{"compound": "Sc2AlB3N6", "space_group": "P31m", "method": "PBEsol", "remark": "doubtful: the cell and its end members may not have kept one structure", "energy of mixing ΔE_mix (reference states: AlBN2 and ScBN2, both in space group P3m1) [meV/atom]": 15.83}